{"formula": "Hf4Pt3Ti", "sg": "Cmmm, no. 65", "xc": "GAM", "cell volume per atom [Å3/atom]": 18.6}
{"formula": "GeK2MgS4", "sg": "I-42m, no. 121", "xc": "BLYP+D3", "cell volume per atom [Å3/atom]": 25.2}
{"formula": "Al3P2As", "sg": "P3m1", "case": "at 1 GPa", "xc": "GGA-PBEsol", "cell volume per atom [Å3/atom]": 21.0}
{"formula": "TeZr7", "sg": "Fm-3m, no. 225", "xc": "GGA-PBEsol", "cell volume per atom [Å3/atom]": 21.7}
{"formula": "chalcopyrite As2CdSi", "sg": "I-42d, no. 122", "xc": "SCAN", "cell volume per atom [Å3/atom]": 23.8}
{"formula": "AgAl2CuS3Te", "sg": "P1, no. 1", "case": "P1 ordering, 67% unlike pairs", "xc": "GGA-PBEsol", "cell volume per atom [Å3/atom]": 21.3}
{"formula": "BiGa2Mg5", "sg": "I4/mmm, no. 139", "case": "(001) in-plane biaxial strain of -0.8%", "xc": "PET-OMAD-S (machine-learned potential)", "cell volume per atom [Å3/atom]": 21.4}
{"formula": "Cu5NiPt4", "sg": "P4/mmm, no. 123", "case": "(001) in-plane biaxial strain of +2%", "xc": "PET-OMat-S (machine-learned potential)", "cell volume per atom [Å3/atom]": 13.3}